Compound & Symmetry & Theory & Mean density of states in a window of roughly ±0.4 eV centred on E$_{F}$ [states/eV per atom] \\
\hline
MoSi2-type Ti$_{2}$Pd & I4/mmm & SCAN & 0.676 \\